Calculated properties

At the DFT (r2SCAN) level, BaTi₂PdAs₄ (barium titanium palladium arsenide) (P6₃/mmc, No. 194) shows a mass density of 6.25 g/cm³, an energy above the convex hull of competing phases of 313 meV per atom, a cohesive energy of 4.05 eV atom⁻¹ and a DOS at the Fermi level of 0.70 per eV per atom.

According to r²SCAN+U, FeO2 (I-42d) has a mass density of 3.31 g/cm³ and an energy above the convex hull of competing phases of 449 meV per atom.

At the DFT (r2SCAN) level, YAu₃O₆ (yttrium gold oxide) (C2/m, No. 12) shows a mass density of 9.57 g/cm³, an energy above the convex hull of competing phases of 56 meV per atom and a cohesive energy of 4.20 eV atom⁻¹.

According to r²SCAN+rVV10, BeSi₂Sb₂ (Cmc2₁, No. 36) has a mass density of 4.39 g/cm³, an energy above the convex hull of competing phases of 60 meV per atom and a cohesive energy of 3.76 eV atom⁻¹.

At the DFT (r2SCAN) level, CaGeO₄ (P1, No. 1) shows a mass density of 3.44 g/cm³, an energy above the convex hull of competing phases of 68 meV per atom and a cohesive energy of 4.94 eV atom⁻¹.

At the DFT (r2SCAN) level, SrInRhO₄ (strontium indium rhodium oxide) (P1̄, No. 2) shows a mass density of 6.12 g/cm³, an energy above the convex hull of competing phases of 20 meV per atom and a cohesive energy of 4.90 eV atom⁻¹.

At the DFT (r2SCAN) level, Y₇B₃ (yttrium boride) (Pmma, No. 51) shows a mass density of 4.50 g/cm³, an energy above the convex hull of competing phases of 20 meV per atom, a cohesive energy of 5.00 eV atom⁻¹ and a DOS at the Fermi level of 0.60 per eV per atom.

According to DFT (r2SCAN), ZnTiN2 (P-4m2) (no spin) has a mass density of 4.92 g/cm³ and a cohesive energy of 4.98 eV atom⁻¹.

According to r²SCAN+U+rVV10, BiTiSiO₅ (P2₁/c, No. 14) has a mass density of 5.85 g/cm³ and an energy above the convex hull of competing phases of 101 meV per atom.

According to r²SCAN+rVV10, RuInAs2 (Pm) has a mass density of 7.97 g/cm³, an energy above the convex hull of competing phases of 139 meV per atom, a cohesive energy of 4.12 eV atom⁻¹ and a DOS at the Fermi level of 0.22 per eV per atom.

At the r²SCAN+rVV10 level, Sr₂Y₂CP₂ (P4/nmm, No. 129) shows a mass density of 3.57 g/cm³, an energy above the convex hull of competing phases of 37 meV per atom, a cohesive energy of 5.02 eV atom⁻¹ and a DOS at the Fermi level of 0.24 per eV per atom.

At the DFT (r2SCAN) level, intermetallic ScCr₂Co (Cm, No. 8) shows a mass density of 5.69 g/cm³, an energy above the convex hull of competing phases of 301 meV per atom, a cohesive energy of 3.78 eV atom⁻¹ and a DOS at the Fermi level of 0.66 per eV per atom.

According to r²SCAN+rVV10, HgThMoSe6 (P1) has a mass density of 6.76 g/cm³.

According to r²SCAN+rVV10, Bi7AlO6(BO3)4 (P-3) (no spin) has a mass density of 7.10 g/cm³ and a cohesive energy of 5.12 eV atom⁻¹.

At the DFT (r2SCAN) level, SrMo₂O₄ (strontium molybdenum oxide) (P1̄, No. 2) shows a mass density of 6.43 g/cm³, an energy above the convex hull of competing phases of 61 meV per atom and a cohesive energy of 5.80 eV atom⁻¹.

At the DFT (r2SCAN) level, Y₂ScNi₃Si₃ (yttrium scandium nickel silicide) (P6̄m2, No. 187) shows a mass density of 5.30 g/cm³, a cohesive energy of 5.31 eV atom⁻¹ and a DOS at the Fermi level of 0.50 per eV per atom.

At the DFT (r2SCAN) level, ZnInGeN₃ (P2₁, No. 4) shows a mass density of 6.43 g/cm³, an energy above the convex hull of competing phases of 35 meV per atom and a cohesive energy of 3.91 eV atom⁻¹.

At the DFT (r2SCAN) level, LiTaNb₂N₄ (lithium tantalum niobium nitride) (Pnnm, No. 58) shows a mass density of 8.79 g/cm³, an energy above the convex hull of competing phases of -28 meV per atom, a cohesive energy of 6.57 eV atom⁻¹ and a DOS at the Fermi level of 0.04 per eV per atom.

According to r²SCAN+rVV10, Zn₂ZrS₄ (zinc zirconium sulfide) (R3̄m, No. 166) has a mass density of 3.86 g/cm³, an energy above the convex hull of competing phases of 114 meV per atom and a cohesive energy of 4.31 eV atom⁻¹.

According to r²SCAN+D4, intermetallic TiAg₂ (P3̄m1, No. 164) has a mass density of 8.57 g/cm³, an energy above the convex hull of competing phases of 150 meV per atom and a DOS at the Fermi level of 0.74 per eV per atom.

According to DFT (r2SCAN), Li2PtCu (F-43m) has a mass density of 8.72 g/cm³, a cohesive energy of 3.56 eV atom⁻¹ and a DOS at the Fermi level of 0.173 per eV per atom.

At the DFT (r2SCAN) level, Pd₅Ag₂Si₃ (palladium silver silicide) (P2₁/m, No. 11) (treated as non-magnetic) shows a mass density of 9.28 g/cm³, a cohesive energy of 4.50 eV atom⁻¹ and a DOS at the Fermi level of 0.178 per eV per atom.

At the DFT (r2SCAN) level, BaZrSnO₅ (barium zirconium tin oxide) (C2/m, No. 12) shows a mass density of 6.37 g/cm³, an energy above the convex hull of competing phases of 86 meV per atom and a cohesive energy of 6.02 eV atom⁻¹.

According to DFT (r2SCAN), YMgRh₂IrZn (Cmc2₁, No. 36) has a mass density of 9.52 g/cm³, an energy above the convex hull of competing phases of 75 meV per atom, a cohesive energy of 4.79 eV atom⁻¹ and a DOS at the Fermi level of 0.69 per eV per atom.

At the DFT (r2SCAN) level, MnPd₄H (manganese palladium hydride) (Amm2, No. 38) shows a mass density of 10.35 g/cm³, an energy above the convex hull of competing phases of -3 meV per atom, a cohesive energy of 3.95 eV atom⁻¹ and a DOS at the Fermi level of 0.44 per eV per atom.

At the r²SCAN+U level, Cs₂Cu₃AuF₁₁ (cesium copper gold fluoride) (P1, No. 1) shows a mass density of 4.93 g/cm³.

According to r²SCAN+rVV10, Bi₂S₅ (bismuth sulfide) (P6₃/mmc, No. 194) has a mass density of 5.61 g/cm³, an energy above the convex hull of competing phases of 263 meV per atom, a cohesive energy of 2.99 eV atom⁻¹ and a DOS at the Fermi level of 0.31 per eV per atom.

According to DFT (r2SCAN), FrPtTlSb₂ (francium platinum thallium antimonide) (Cmcm, No. 63) has a mass density of 7.64 g/cm³ and an energy above the convex hull of competing phases of 58 meV per atom.

According to DFT (r2SCAN), Sr₂TeO₅ (C2/m, No. 12) (treated as non-magnetic) has a mass density of 5.78 g/cm³ and a cohesive energy of 4.83 eV atom⁻¹.

At the r²SCAN+rVV10 level, MgSnO (P4/mmm) (no spin) shows a mass density of 5.67 g/cm³, a cohesive energy of 4.66 eV atom⁻¹ and a DOS at the Fermi level of 0.173 per eV per atom.

At the DFT (r2SCAN) level, Ba₃V₂O₇ (barium vanadium oxide) (P2₁/c, No. 14) shows a mass density of 4.58 g/cm³, an energy above the convex hull of competing phases of 51 meV per atom and a cohesive energy of 5.91 eV atom⁻¹.

At the DFT (r2SCAN) level, UNb3 (R-3m) shows a mass density of 11.51 g/cm³, an energy above the convex hull of competing phases of 69 meV per atom, a cohesive energy of 6.12 eV atom⁻¹ and a DOS at the Fermi level of 1.18 per eV per atom.